Simulation summary

crystal	symmetry	system	functional	remark	result
Al2O3	C2/m	Ta migration by the interstitial mechanism, θ-phase, charge +2, unpaired electrons: 1	r2SCAN	-	migration barrier (along [0 0 1]) 1.66 eV; upper bound on the migration barrier (in all three dimensions) 2.65 eV
monoclinic HfO2	-	C_{O}-Zr_{Hf} associate	HSE06	C_O–Zr_Hf(+6) has rearranged away from the named sites; C_O–Zr_Hf(+6) may not be converged; shallow levels aren't counted	highest stable charge 6 e
FeSi4As4	P1	V_{As} center, on the 1a site, fractional coordinates 0.16, 0.02, 0.31	r2SCAN with HSE06 band edges	further charges may be stable	unpaired electrons (charge +1) 0.00; unpaired electrons (charge 0) 1; unpaired electrons (charge -1) 0.00; unpaired electrons (charge -3) 0.00
CuHg2AlTe4	Pmn21	Si_{Al} center	r2SCAN+rVV10 with HSE06 band edges	-	transition level above valence band (+1/-1) 0.89 eV; transition level below conduction band (+1/-1) 0.12 eV
Sr2GeO4	P21/c	N_{O} center, Wyckoff 4e, x = 0.28, y = 0.52, z = 0.06	r2SCAN with HSE06 band edges	-	unpaired electrons (charge +3) 0.00; unpaired electrons (charge +2) 1; unpaired electrons (charge +1) 0.00; unpaired electrons (charge 0) 1; unpaired electrons (charge -1) 0.00
Ca3Rh4Al12(10-11) surface	P63/mmc	terminated by 4 Al over 2 Al	r2SCAN	-	work function 4.0 eV
K2ZnSb(SH)S3	P-1	F_{S} center, atomic position 2i: 0.22, 0.61, 0.95	r2SCAN with HSE06 band edges	-	transition level above valence band (+1/-1) 2.05 eV; transition level below conduction band (+1/-1) 1.64 eV
BiOSe	I4/mmm	(112) surface, ending in Bi over Se	r2SCAN	-	outer atoms move out from slab middle (Bi) -0.46 Å
Bi2Mg4O9	P-3c1	O_{i} center	r2SCAN with HSE06 band edges	-	zero phonon line (electron capture at charge +1) 1.56 eV; relaxation energy (electron capture at charge +1) 1.06 eV
C22H20CuN4O6(110) surface	P-1	terminated by H (out of C2H) over 2 H (out of C2H3), C (out of CH2), H (out of OH2), OH (out of OH2), C, C, H, O, 2 H (out of CH2), C2H (out of C2H3), C2H, 2 C (out of C2H) and CN	r2SCAN+rVV10	-	outer atoms move out from slab middle (H) -0.37 Å
Na14Mg2Te9	P-3	V_{Na} center, Wyckoff position 2c at (0, 0, 0.25)	r2SCAN+rVV10 with HSE06 band edges	further charges may be stable	emission width at 300 K (electron capture at charge 0) 0.39 eV
orthorhombic ZnTa2O6	-	-	r2SCAN with HSE06 band edges	-	p type limit above valence band 2.21 eV; n type limit below conduction band 0.68 eV